Simulation summary

According to binary-encounter-Bethe (BEB) theory on G0W0 levels//ωB97X-D3(BJ), gaseous AsMe2(OSiMe3) (name: dimethyl(trimethylsiloxy)arsine) (remark: not checked against measurements) has a 70 eV total electron ionisation (EI) cross-section of 25.3 Å², a 100 eV total electron ionisation (EI) cross-section of 24.3 Å², a 200 eV total electron ionisation (EI) cross-section of 18.9 Å², a 500 eV total electron ionisation (EI) cross-section of 10.9 Å² and a 1000 eV total electron ionisation (EI) cross-section of 6.55 Å².
According to PBEsol on rescaled r2SCAN geometries, B trapped at a vacancy of N in TaN in P-62m (remark: not checked against measurements) has a base-10 logarithm of the number of vacancies per host atom needed to bind half of the boron atoms at 100 °C of -60.0, a base-10 logarithm of the number of vacancies per host atom needed to bind half of the boron atoms at 400 °C of -33.0 and a base-10 logarithm of the number of vacancies per host atom needed to bind half of the boron atoms at 800 °C of -20.5.
According to harmonic transition-state theory on RPBE//rev-vdW-DF2, the reaction Al(acac)* → Al* + acac* on Al/Cu-terminated θ-CuAl2(101) (acac: acetylacetonate) (remark: DFT didn't follow the whole path) has a log10 of the forward rate coefficient in s⁻¹ at 200 °C of 7.6, a log10 of the forward rate coefficient in s⁻¹ at 300 °C of 8.8, a log10 of the forward rate coefficient in s⁻¹ at 400 °C of 9.6 and a log10 of the reverse rate constant in s⁻¹ at 300 °C, per site at unit coverages of 6.5.
According to r²SCAN, Al-substituting P at the [001] symmetric tilt Σ5 (210) grain boundary in CsCl-type NiAl (Al substitutional site, 3.5 Å off the boundary plane, 1 solute/0.73 nm²) (remark: not checked against measurements) has a segregation energy relative to a substitutional site in bulk NiAl (negative = favorable segregation) of -0.30 eV.
At the r²SCAN level, an In atom (bonded to 5 O; to 6 O without the defect; 2.56 Å from the defect) at an O vacancy holding one H (charge +1; as H on metal; the missing O was bonded to 4 In; nearest metals In at 2.2 Å, In at 2.2 Å, In at 2.5 Å, In at 2.6 Å and Ga at 3.6 Å) in non-crystalline In-Ga oxide of metal composition In:Ga = 2:1 (remark: such values missed their lab check, which had only other elements; a learned potential made the glass) shows a quadrupole coupling constant C_Q of ¹¹⁵In of 326 MHz and an asymmetry parameter η of the electric field gradient tensor of 0.43.
According to G0W0@ωB97X-D3(BJ)//ωB97X-D3(BJ), gaseous GeClI3 (name: chlorotriiodogermane) has an ionization energy of occupied level 1, counted from the highest, degenerate levels grouped of 10.0 eV, an ionization energy of occupied level 2, counted from the highest, degenerate levels grouped of 10.6 eV, an ionization energy of occupied level 3, counted from the highest, degenerate levels grouped of 11.7 eV, an ionization energy of occupied level 4, counted from the highest, degenerate levels grouped of 13.1 eV, an ionization energy of occupied level 5, counted from the highest, degenerate levels grouped of 13.6 eV and an ionization energy of occupied level 6, counted from the highest, degenerate levels grouped of 17.2 eV.
At the harmonic transition-state theory on r2SCAN+rVV10//rev-vdW-DF2 level, the reaction SiH2I2* → SiH2I* + I* on Si-terminated C54-TiSi2(111) precovered with 3.9 (Cp) per nm² (1.82 nm² cell) (remark: the same calculation in rev-vdW-DF2 missed its lab check on clean surfaces' barriers; the layer has a lower arrangement that the search missed; the barrier may be far too high, as the top wasn't joined to the reactant; any barrier to entering the layer is left out; no saddle, as the path falls straight to the products) shows a log10 of the probability of reaction per impinging gas molecule at 300 °C, provided the layer does not block it of -8.1.
At the r2SCAN+rVV10 level, the reaction O(surface) + F2(g) → 2 F(surface) + 1/2 O2(g) on fluorinated anatase TiO2 (101) surface bearing 5.2 terminal F/nm² and 5.2 bridging F/nm², after 2.6 O/nm² were each substituted by 2 F (surface area of 1.16 nm² per cell) (remark: not checked against measurements; a rebuilt layer, which a real surface needn't reach) shows a mean ΔE_rxn from zero up to this coverage of -3.93 eV.
According to r2SCAN+rVV10//rev-vdW-DF2, the reaction Ru(acac)3* → Ru(acac)2* + acac* on Al/Ru-terminated RuAl(110) (acac: acetylacetonate) (remark: this method puts whole depositions too far uphill; the slab's lower magnetic state isn't used) has a reaction energy with each species adsorbed separately of -1.20 eV.
According to HSE06, near-interfacial V_O defect with one S atom added, a-SiO2 on a-InGaZnO4 (1.3 Å into the a-InGaZnO4 from interface 1) (remark: one site in one model; the glass itself may hold the carrier; the passivant doesn't stay bonded at the defect; includes a wider rearrangement of the stack; an unsure charge correction; its depth differs with its charge; this method missed its lab check) has a thermodynamic transition level ε(+6/0) relative to the valence band maximum of amorphous InGaZnO4 of 2.05 eV.
At the HSE06 on r2SCAN geometries level, an O atom (bonded to 1 In and 2 Ga; 2.74 Å from the defect) at an O vacancy with one H 2.2 Å away (charge -1; as H on metal; the missing O was bonded to 2 In and 2 Ga; the metals nearest to the vacant site are In at 1.5 Å, Zn at 1.7 Å, In at 2.3 Å, Ga at 2.8 Å and Ga at 3.7 Å) in amorphous oxide with a metal composition of In:Ga:Zn = 4:2:3 (remark: such values missed their lab check; a learned potential made the glass; metals trap two of the electrons, and in HSE06 such forms are almost never as stable as charge +1) shows a nuclear quadrupole coupling constant C_Q of ¹⁷O of 5.49 MHz.
At the PBEsol ΔSCF on r2SCAN geometries level, a defect pair of yttrium substituting for zirconium and fluorine in an interstitial position (Y_Zr–F_i) in m-zirconia (charge -2, atom: F with 2 Zr at 2.22 to 2.28 Å, 7 O at 2.35 to 2.78 Å and 1 Y at 2.43 Å, part of the defect) (remark: such values missed their lab check, which had only other elements) shows a F 1s core-level binding energy shift relative to substitutional F on the O site in charge state +1 of -1.92 eV.